DFT results

Q: What does HSE give for oxygen vacancy (V_O) in the vicinity of the Al2O3/Si(001) interface (1.0 Å into the amorphous Al2O3 from interface 2, the lower (001) face of Si against Al2O3, at a site bonded to 2 Al + 1 Si) (remark: one site in one model; one charge is only metastable; a lower structure may be missing; this method missed its lab check)?
A: The trap energy ET − EV for the +2/+1 transition, referenced to the Si valence band is -0.03 eV, the energy from the +2/+1 defect level up to the conduction band minimum of silicon is 1.15 eV, the thermodynamic charge-state transition energy (+2/+1) measured from the valence band top of amorphous Al2O3 is 3.32 eV and the Ec − E(+2/+1), amorphous Al2O3 is 2.12 eV.

Q: What does TASK give for a silicon vacancy close to the Si(001)/Si4O5N2 interface (7.7 Å into the Si from interface 1, at a site bonded to 4 Si) (remark: one site in one model; one charge is only metastable; a nearby site is lower; a lower state of another sort isn't counted; the same calculation in HSE06 missed its lab check)?
A: The trap energy ET − EV for the +2/+1 transition, referenced to the Si valence band is -0.46 eV.

Task: estimate the r²SCAN result for nitrogen substituting for silicon with added hydrogen close to the interface between HfO2 and Si(001) (1.8 Å into the Si from interface 1, the upper (001) face of Si against HfO2) (remark: one site in one model; one charge is only metastable; the passivant doesn't stay bonded at the defect; includes a wider rearrangement of the stack; its depth differs with its charge; the same calculation in HSE06 missed its lab check).
Answer: trap energy ET − EV for the +2/0 transition, referenced to the Si valence band -1.71 eV, trap energy ET − EV for the +1/0 transition, referenced to the Si valence band -3.26 eV and trap energy ET − EV for the 0/-1 transition, referenced to the Si valence band 1.94 eV

Task: estimate the HISS result for P_Si–H near the SiO2-on-Si(001) interface, model 3 (7.7 Å into the Si from interface 1) (remark: one site in one model; a metastable level in HSE06; the passivant doesn't stay bonded at the defect; its depth differs with its charge; the same calculation in HSE06 missed its lab check).
Answer: trap energy ET − EV for the +2/+1 transition, referenced to the Si valence band 0.62 eV

Task: estimate the r²SCAN result for an O vacancy near the interface of Hf0.5Zr0.5O2 on SiO2 on Si(001) (4.6 Å into the amorphous Hf0.5Zr0.5O2 from interface 2, the first interface of SiO2 with Hf0.5Zr0.5O2, at a site bonded to 2 Hf + 1 Zr) (remark: one site in one model; one charge is only metastable; the glass itself may hold the carrier; not converged with the cell's size; a lower structure may be missing; the same calculation in HSE06 missed its lab check).
Answer: trap energy ET − EV for the +2/+1 transition, referenced to the Si valence band 0.96 eV

Q: What does HSE give for an O vacancy near the interface of ZrO2 on SiO2 on Si(001) (0.1 Å into the amorphous ZrO2 from interface 3, the second interface of SiO2 with ZrO2, at a site bonded to 1 Si + 2 Zr) (remark: one site in one model; one charge is only metastable; this method missed its lab check)?
A: The trap energy ET − EV for the +1/0 transition, referenced to the Si valence band is -0.73 eV, the energy from the +1/0 defect level up to the conduction band minimum of silicon is 1.85 eV, the thermodynamic charge-state transition energy (+1/0) measured from the valence band top of amorphous ZrO2 is 2.57 eV, the Ec − E(+1/0), amorphous ZrO2 is 2.49 eV, the thermodynamic charge-state transition energy (+1/0) measured from the valence band top of amorphous SiO2 is 3.12 eV and the Ec − E(+1/0), amorphous SiO2 is 4.35 eV.

Task: estimate the r²SCAN result for an N vacancy with added F near the interface of Si3N4 on Si(001) (0.3 Å into the amorphous Si3N4 from interface 1) (remark: one site in one model; the defect moves or rebonds away from this site; includes a wider rearrangement of the stack; its depth differs with its charge; the same calculation in HSE06 missed its lab check).
Answer: trap energy ET − EV for the +1/0 transition, referenced to the Si valence band 0.31 eV

Q: What does HSE give for interstitial H near the interfaces of the HfO2/SiO2 stack on Si(001) (2.0 Å into the amorphous HfO2 from interface 3, the second interface of SiO2 with HfO2, bonded to 1 O at charge +1, bonded to 2 Hf at charge -1) (remark: one site in one model; its depth differs with its charge; this method missed its lab check)?
A: The trap energy ET − EV for the +1/-1 transition, referenced to the Si valence band is 0.41 eV, the energy from the +1/-1 defect level up to the conduction band minimum of silicon is 0.71 eV, the thermodynamic charge-state transition energy (+1/-1) measured from the valence band top of amorphous HfO2 is 3.63 eV, the Ec − E(+1/-1), amorphous HfO2 is 1.92 eV, the thermodynamic charge-state transition energy (+1/-1) measured from the valence band top of amorphous SiO2 is 4.27 eV and the Ec − E(+1/-1), amorphous SiO2 is 3.20 eV.